{"compound": "gas-phase reaction HfCl3(NH2) → HfCl3 + NH2", "method": "PBE0-D3(BJ)", "Hf-N bond length to the leaving ligand in the reactant [Å]": 1.981, "Wiberg-Mayer bond order to the leaving group (total)": 1.15, "inverse compliance constant of the breaking bond [N/m]": 374, "net Bader charge on the leaving group in the reactant [e]": -0.54, "vertical bond dissociation energy, electronic energy only [kJ/mol]": 472}
{"compound": "gas-phase reaction Hf(NMe2)3(OMe) → Hf(NMe2)2(OMe) + NMe2", "method": "PBE0-D3(BJ)", "Hf-N bond length to the leaving ligand in the reactant [Å]": 2.032, "Wiberg-Mayer bond order to the leaving group (total)": 0.96, "inverse compliance constant of the breaking bond [N/m]": 304, "net Bader charge on the leaving group in the reactant [e]": -0.60, "vertical bond dissociation energy, electronic energy only [kJ/mol]": 403}
{"compound": "gas-phase reaction Hf(NH2)(NMe2)3 → Hf(NH2)(NMe2)2 + NMe2", "method": "PBE0-D3(BJ)", "Hf-N bond length to the leaving ligand in the reactant [Å]": 2.036, "Wiberg-Mayer bond order to the leaving group (total)": 0.96, "inverse compliance constant of the breaking bond [N/m]": 306, "net Bader charge on the leaving group in the reactant [e]": -0.61, "vertical bond dissociation energy, electronic energy only [kJ/mol]": 403}
{"compound": "the gas-phase reaction Hf(NMe2)3(NEtMe) → Hf(NMe2)3 + NEtMe", "method": "PBE0-D3(BJ)", "Hf-N bond length to the leaving ligand in the reactant [Å]": 2.034, "Wiberg-Mayer bond order to the leaving group (total)": 0.97, "inverse compliance constant of the breaking bond [N/m]": 291, "net Bader charge on the leaving group in the reactant [e]": -0.61, "vertical bond dissociation energy, electronic energy only [kJ/mol]": 414}
{"compound": "gas-phase reaction Hf(NMe2)3(NSi2H6) → Hf(NMe2)3 + NSi2H6", "system": "NSi2H6: disilylamido", "method": "PBE0-D3(BJ)", "Hf-N bond length to the leaving ligand in the reactant [Å]": 2.088, "Wiberg-Mayer bond order to the leaving group (total)": 0.78, "inverse compliance constant of the breaking bond [N/m]": 226, "net Bader charge on the leaving group in the reactant [e]": -0.69, "vertical bond dissociation energy, electronic energy only [kJ/mol]": 508}
{"compound": "the gas-phase reaction HfCl3(NHEt) → HfCl3 + NHEt", "method": "PBE0-D3(BJ)", "Hf-N bond length to the leaving ligand in the reactant [Å]": 1.971, "Wiberg-Mayer bond order to the leaving group (total)": 1.15, "inverse compliance constant of the breaking bond [N/m]": 380, "net Bader charge on the leaving group in the reactant [e]": -0.50, "vertical bond dissociation energy, electronic energy only [kJ/mol]": 451}
{"compound": "gas-phase reaction Hf(NMe2)3(OSiH3) → Hf(NMe2)2(OSiH3) + NMe2", "method": "PBE0-D3(BJ)", "Hf-N bond length to the leaving ligand in the reactant [Å]": 2.023, "Wiberg-Mayer bond order to the leaving group (total)": 0.98, "inverse compliance constant of the breaking bond [N/m]": 314, "net Bader charge on the leaving group in the reactant [e]": -0.59, "vertical bond dissociation energy, electronic energy only [kJ/mol]": 409}
{"compound": "gas-phase reaction Hf(OMe)4(NHMe2) → Hf(OMe)4 + HNMe2", "method": "PBE0-D3(BJ)", "Hf-N bond length to the leaving ligand in the reactant [Å]": 2.428, "Wiberg-Mayer bond order to the leaving group (total)": 0.28, "inverse compliance constant of the breaking bond [N/m]": 82, "net Bader charge on the leaving group in the reactant [e]": 0.07, "vertical bond dissociation energy, electronic energy only [kJ/mol]": 121}
{"compound": "gas-phase reaction Hf(NHMe)(NMe2)3 → Hf(NMe2)3 + NHMe", "method": "PBE0-D3(BJ)", "Hf-N bond length to the leaving ligand in the reactant [Å]": 2.036, "Wiberg-Mayer bond order to the leaving group (total)": 1.00, "inverse compliance constant of the breaking bond [N/m]": 299, "net Bader charge on the leaving group in the reactant [e]": -0.61, "vertical bond dissociation energy, electronic energy only [kJ/mol]": 428}